compound & symmetry & case & theory & remark & isotropic hyperfine coupling constant a_iso of ⁹⁹Tc [MHz] & ⁹⁹Tc dipolar hyperfine constant b (A∥ = a + 2b) [MHz] \\
\hline
wurtzite GaN & P63mc & Tc on Ga's site, charge +2, spin 1, about C3v symmetry, nucleus: Tc with 4 N at 1.90 to 1.92 Å, part of the defect and with the most spin & DD-PBE0 on HSE06 geometries & transition-metal guests' couplings missed their lab check; the orbital term is left out, and may be large & -250 & 10.3 \\
alpha-Al2O3 & R-3c, rhombohedral & Tc at the Al position, charge +2, spin 1, about C1 symmetry, nucleus: Tc with 6 O at 1.85 to 1.99 Å, part of the defect and with the most spin & DD-PBE0 on HSE06 geometries & transition-metal guests' couplings missed their lab check; the orbital term is left out, and may be large & -375 & 65.5 \\